The etch step *MoOF2 + *F → MoOF3(g) (the Mo is an adatom, and takes F from the terrace) on Mo(110) with 0.9×10¹⁴ cm⁻² F adsorbed on the terrace (1.12 nm² cell) was studied in r2SCAN+rVV10 (remark: not checked against measurements; a structure isn't fully relaxed; the open-shell product is less sure), where its energy of reaction with the products at infinite separation equals 4.71 eV, its energy to desorb the gaseous product equals 4.32 eV and its desorption energy of the gaseous product from its lowest adsorbed form found equals 4.48 eV. Within PBEsol on rescaled r2SCAN geometries (VASP), As substituting for Ga at the (110) antiphase boundary in GaP (gallium(III) phosphide) (F-43m, No. 216) (after sliding sideways from the ideal structure, charge 0) (remark: not checked against measurements; the reference site may not be converged) is found to have a ΔE_seg (site adjacent to the fault plane, nearest position, negative = segregation favored) of -0.487 eV.